Calculated properties

Task: estimate the r²SCAN result for 3C-SiC (F-43m) with Te on 6.25% of the Si sites (3.0×10²¹ cm⁻³) (periodic array of neutral dopants, at the undoped r2SCAN lattice, site symmetry -43m) (remark: not checked against measurements).
Answer: average first-shell distance around tellurium 2.057 Å, shift of Te away from its nominal lattice site 0.00 Å and average distance from the original host atom to its nearest neighbors before substitution 1.887 Å